Computed values

We ran DFT-r2SCAN on Ca3MnTa3N8 (R-3m) and found that its bulk modulus is 185 GPa. When OSr$_3$Zn (Pm$\bar{3}$m, No. 221) is calculated with r2SCAN+rVV10, the formation energy is -1.22 eV per atom. When Au$_3$Ca$_2$La (Cmmm, No. 65) is calculated with DFT-r2SCAN, the mean Bader basin volume (Ca) is 14.1 Å³, the mean Bader basin volume (La) is 21.9 Å³ and the mean Bader basin volume (Au) is 32.6 Å³. When LaMn$_2$O$_{12}$Sr$_3$Ti$_2$ (R$\bar{3}$m, No. 166) is calculated with r2SCAN+U, the formation energy is -3.12 eV per atom.